Formula  Symmetry  System  Theory  Remark  Result
hexagonal WSi2  P6222  Ba substituting for W, 1 in 9  hybrid DFT (HSE06)  -  calculated gap between filled and empty levels 0.000 eV
LaIrAl  -  (010) slab, thickness: approx. 8 Å, indexing: ordered cell, substitution: Sb for outermost Al  DFT-PBEsol  -  calculated band gap 0.00 eV
monoclinic IrNi₂RuCu₂  C2/m  -  DFT-PBEsol  -  volume 11.9 Å³ per atom
monoclinic Mg₂Y₃Au₃Zn  Cm  neutral Au-on-Mg antisite, 27 atoms per supercell  DFT (r2SCAN)  -  density of states within about 0.4 eV of the Fermi level 0.678 states/eV per atom
La2OSeF2  R-3m  -  hybrid DFT (HSE06)  -  calculated widest gap near the Fermi level 3.790 eV; calculated gap between filled and empty levels 3.790 eV
tetragonal MgZn₂Te₃  I4̄m2  neutral missing Te atom (next to 4 Zn), 30 atoms per supercell  evGW0@r2SCAN  -  calculated widest gap near the Fermi level 2.905 eV; calculated gap between filled and empty levels 2.905 eV
WMo4S4Se6  -  As substituting for S (site 4 of 4) in a sheet, 25% As  HISS  doubtful: the run may have ended in a false, metastable or unconverged electronic or spin state  calculated widest gap near the Fermi level 1.062 eV; net spin moment of the cell 0.500 μB; largest spin moment on one atom 0.130 μB
UIrSi3  I4mm  (100) surface, 6.2 Å film  MS0  -  density of states within about 0.2 eV of the Fermi level 0.718 states/eV per atom; spin polarisation near the Fermi level 37.19 %; largest spin moment on one atom 2.504 μB